Calculated properties

At the r2SCAN meta-GGA level, SiH4 (space group I-43m) shows a calculated band gap of 7.47 eV.
At the GGA-PBEsol level, BiTeF (space group R-3m) shows an energy of formation of -1.10 eV/atom.
According to GGA-PBEsol, Al3TaO7 (space group C222_1) (remark: without LO-TO splitting) has a top optical phonon of 979 cm-1.
At the r2SCAN meta-GGA level, Cu2PtAl3 (space group Cmmm) shows a lowest optical phonon at the zone centre (negative if imaginary) of 71.21 cm⁻¹.
At the HSE06 hybrid DFT level, NbMoNiAl (space group F-43m) (remark: without LO-TO splitting) shows a top optical phonon of 301 cm-1.
According to vdW-DF-cx, Sr2LuPO6 (space group Fm-3m) (initial space group R-3) has an energy relative to the Fm-3m structure of 0.00 meV/atom.
At the WC level, Ag2PbGeCl6 (space group R3) (remark: doubtful: it includes the strain energy of another functional's geometry) shows an energy of formation of -0.73 eV/atom.
At the rev-vdW-DF2 level, KNa2N9 (space group C2/m) shows a hole mass (harmonic mean over directions) of 2.323 m_e.
According to GGA-PBEsol, Ga4AlAs3Sb2 (space group R3m) (+1.2% biaxial strain in the (10-10) plane) has an energy relative to the unstrained cell of 2.321 meV/atom and a mean in-plane stress, positive in tension of 1.342 GPa.
At the SCAN level, γ-MoC shows a density of states within about 0.4 eV of the Fermi level of 0.211 states/eV per atom.
According to r2SCAN meta-GGA, ordered Ba0.5Sr0.5O4 (space group C2) has a density of 4.430 g/cm³, a mean distance to the nearest neighbour of 1.593 Å, a lattice constant a of 4.942 Å, a lattice constant b of 8.181 Å, a lattice constant c of 6.550 Å and a β of the conventional cell of 92.35 °.
According to HSE06 hybrid DFT, Ga2AlPSb2 (space group I-4m2) has a calculated smallest direct gap of 1.253 eV.
At the HISS+SOC level, Au6Pd (space group P4/mmm) shows a density of states within about 0.2 eV of the Fermi level of 0.232 states/eV per atom.
At the MACE-MPA-0+D3(BJ) (machine-learned potential) level, La2Y2O4TeSe (space group Amm2) ((001) plane strained biaxially by +2%) shows an energy relative to the unstrained cell of 8.883 meV/atom and a mean in-plane stress, positive in tension of 3.523 GPa.
At the r2SCAN+SOC level, ZrTa2MoSi2 (space group Cm) shows a volume of 16.3 Å³/atom.
At the HSE06 hybrid DFT level, Au4AgIn (space group C2/m) shows a volume of 18.2 Å³/atom.
According to r2SCAN meta-GGA, In4AlN2Sb3 (space group R3m) (remark: doubtful) has a density of states within about 0.2 eV of the Fermi level of 0.172 states/eV per atom.
At the r2SCAN meta-GGA level, SnSi5 (space group P3m1) ((0001) plane strained biaxially by +3%) shows an energy relative to the unstrained cell of 22.82 meV/atom and a mean in-plane stress, positive in tension of 5.189 GPa.
At the GGA-PBEsol level, Ge4SSeTe2 (space group R3m) (remark: doubtful: it relaxed to a cell whose proportions differ from the given one's by over 8%) shows an energy of formation of -0.16 eV/atom.
At the r2SCAN+rVV10 level, CdI2-type HfS2 (remark: doubtful: two programs disagree under rev-vdW-DF2) shows a volume of 22.2 Å³/atom.
At the r2SCANh level, Ca2LaNbO6 (space group R3) ((0001) plane strained biaxially by +2%) shows a calculated band gap of 5.03 eV.
At the LDA (VWN) level, hexagonal close-packed Al (+1.6% uniaxial strain parallel to [0001]) shows a density of states within about 0.2 eV of the Fermi level of 0.408 states/eV per atom and a mean Fermi velocity of 15.21 10⁵ m/s.
At the r2SCAN meta-GGA level, SnGe3 (space group R3m) (-0.5% biaxial strain in the (0001) plane) shows a density of states within about 0.2 eV of the Fermi level of 0.033 states/eV per atom, an energy relative to the unstrained cell of 0.569 meV/atom and a mean in-plane stress, positive in tension of -0.715 GPa.
According to GGA-PBEsol, VGe (space group P2_13) has a density of states within about 0.4 eV of the Fermi level of 0.642 states/eV per atom.